Computed values

Q: What does r²SCAN give for LuAuPd<sub>4</sub> in F-43m, No. 216?
A: The bulk modulus B<sub>0</sub> is 155 GPa.

Q: What does PET-OMat-S (machine-learned potential) give for Ce<sub>2</sub>AsCl<sub>2</sub>I in P4mm, No. 99?
A: The bulk modulus B<sub>0</sub> is 46 GPa.

Q: What does PET-OMat-S (machine-learned potential) give for CoPd<sub>3</sub>Ge<sub>2</sub> in P3m1, No. 156?
A: The bulk modulus B<sub>0</sub> is 138 GPa.

Q: What does HSEsol give for SrMnAs in P4/nmm (at 4.5 GPa) (remark: doubtful: it relaxed to a cell whose proportions differ from the given one's by over 8%)?
A: The bulk modulus B<sub>0</sub> is 65 GPa.

Q: What does r²SCAN give for LaNiO<sub>6</sub>I in P312, No. 149?
A: The bulk modulus B<sub>0</sub> is 135 GPa.

Task: estimate the r²SCAN result for Ti2RhAl5 in C2/m.
Answer: bulk modulus B<sub>0</sub> 130 GPa

Task: estimate the HSE result for Mg<sub>3</sub>Zn<sub>4</sub>Te<sub>7</sub> in Cm, No. 8.
Answer: bulk modulus B<sub>0</sub> 43 GPa

Task: estimate the EAM (force field) result for FeNi2Au in R-3m.
Answer: bulk modulus B<sub>0</sub> 133 GPa